Calculated properties

* Ge3S2Se4 (P-3m1): rVV10 elastic stiffness constant C33 33.57 GPa, elastic stiffness constant C44 8.10 GPa, ν_H 0.317
* Ru3ZnGa2 (P4/mmm): DFT (PBEsol) elastic stiffness constant C33 292.9 GPa, elastic stiffness constant C44 136.9 GPa, ν_H 0.308, speed of sound (longitudinal, polycrystalline) 5.752 km s⁻¹, S-wave velocity of the polycrystalline material 3.032 km s⁻¹, elastic Debye temperature θ_D 425.7 K
* IrPtNiSi3 (R3m): DFT (PBEsol) elastic stiffness constant C33 229.2 GPa, elastic stiffness constant C44 53.69 GPa, ν_H 0.414, speed of sound (longitudinal, polycrystalline) 4.438 km s⁻¹, S-wave velocity of the polycrystalline material 1.702 km s⁻¹, elastic Debye temperature θ_D 234.7 K
* BaLaIr2Ge2 (P4mm): DFT (PBEsol) elastic stiffness constant C33 44.33 GPa, elastic stiffness constant C44 21.98 GPa, isotropically averaged Drude plasma energy 2.376 eV, intraband plasma energy for polarisation parallel to the basal plane 2.437 eV, ω_p ∥ c 2.247 eV, bulk resistivity × MFP, directional mean 34.80 10⁻¹⁶ Ω m²
* Zr3C2 (R-3c): DFT (PBEsol) elastic stiffness constant C33 337.5 GPa, elastic stiffness constant C44 96.55 GPa, ν_H 0.305, speed of sound (longitudinal, polycrystalline) 6.714 km s⁻¹, S-wave velocity of the polycrystalline material 3.557 km s⁻¹, elastic Debye temperature θ_D 479.2 K
* LaSc2NC2 (P-3m1): DFT (PBEsol) elastic stiffness constant C33 242.1 GPa, elastic stiffness constant C44 20.26 GPa, ν_H 0.377, speed of sound (longitudinal, polycrystalline) 5.991 km s⁻¹, S-wave velocity of the polycrystalline material 2.663 km s⁻¹, elastic Debye temperature θ_D 370.8 K
* ScZr2ZnN (P4/mmm): HSE06 hybrid DFT elastic stiffness constant C33 256.5 GPa, elastic stiffness constant C44 94.18 GPa, ν_H 0.215, speed of sound (longitudinal, polycrystalline) 6.741 km s⁻¹, S-wave velocity of the polycrystalline material 4.062 km s⁻¹, elastic Debye temperature θ_D 519.0 K
* Ti3Co2Cu3 (P-62m): DFT (PBEsol) elastic stiffness constant C33 227.0 GPa, elastic stiffness constant C44 67.80 GPa, ν_H 0.314, speed of sound (longitudinal, polycrystalline) 5.946 km s⁻¹, S-wave velocity of the polycrystalline material 3.096 km s⁻¹, elastic Debye temperature θ_D 438.9 K
* RbNaSe (P4/nmm): GAM elastic stiffness constant C33 28.89 GPa, elastic stiffness constant C44 9.09 GPa, ν_H 0.266, speed of sound (longitudinal, polycrystalline) 3.178 km s⁻¹, S-wave velocity of the polycrystalline material 1.794 km s⁻¹, elastic Debye temperature θ_D 185.1 K
* NbW3Mo2C3 (P3m1): DFT (PBEsol) elastic stiffness constant C33 529.4 GPa, elastic stiffness constant C44 156.8 GPa, ν_H 0.269, speed of sound (longitudinal, polycrystalline) 6.383 km s⁻¹, S-wave velocity of the polycrystalline material 3.588 km s⁻¹, elastic Debye temperature θ_D 511.7 K
* RhAg4 (I4/m): DFT (PBEsol) elastic stiffness constant C33 179.2 GPa, elastic stiffness constant C44 64.56 GPa, maximum phonon frequency at Γ (simulation cell) 181.3 cm-1, ν_H 0.356, speed of sound (longitudinal, polycrystalline) 4.281 km s⁻¹, S-wave velocity of the polycrystalline material 2.024 km s⁻¹
* SrRhAl6 (P4/mmm): DFT (PBEsol) elastic stiffness constant C33 135.3 GPa, elastic stiffness constant C44 44.53 GPa, ν_H 0.269, speed of sound (longitudinal, polycrystalline) 6.056 km s⁻¹, S-wave velocity of the polycrystalline material 3.405 km s⁻¹, elastic Debye temperature θ_D 419.5 K